compound & case & method & remark & trap depth Ec − Et (1+/1-) [eV] & trap level Et − Ev (1+/1-) [eV] \\
\hline
N_O defect in amorphous InGaZnO4 & at an O site originally bonded to Ga at 1.88 Å, Zn at 2.06 Å, Ga at 2.15 Å, In at 2.18 Å & DD-PBE0 & a learned potential made the glass; not checked against measurements, and a related check on crystals missed; one site in one model; may include the glass's own relaxation; includes a lasting rearrangement of the glass & 1.42 & 1.88 \\